First-principles data

Crystal  Symmetry  Method  Shear modulus of elasticity [GPa]  Young's modulus E [GPa]  Poisson's ratio  Mass per unit volume [g/cm³]  Bulk modulus (K) [GPa]  A^U
GaPtNd  #62  r2SCAN meta-GGA  29.3  80.8  0.38  10.9  108  0.70